We ran r2SCAN+rVV10 on the band of the antisymmetric C-H stretch of CH3 bonded to N (the higher in wavenumber of 2 such; 3 modes per cell) at the reacting site before the step O-Hf(C5H5)(NMe2)2* → O-HfH(C5H5)(NMe2)* + MeN=CH2 (earlier: HfCp(NMe2)3 binds at O-H and loses NMe2 as HNMe2) on low-cristobalite SiO₂(101) (single-silanol coverage: 4.9 nm⁻²) (in-plane cell area of 1.6 nm²) (remark: such values missed their lab check in r2SCAN+rVV10) and found that its intensity-weighted band centre (harmonic) is 3099 cm-1, its anharmonic wavenumber ν̃_anh (Morse approximation) is 2966 cm-1 and its harmonic frequency ω of the deuterated analog (D for H) is 2292 cm-1. We ran rev-vdW-DF2 on the band of the bend of NH bonded to Hf and Si (the higher in wavenumber of 2 such; one mode per cell) at the reacting site after the step N-H* + HfCl4 → N-HfCl3* + HCl on dimerized Si(100)-(2×1) slab with one Si–NH₂ and one Si–H bond per dimer (all Si–NH₂ on the same side of the row) (in-plane cell area of 1.2 nm²) (remark: the product may have lower forms) and found that its harm. freq. is 968 cm-1.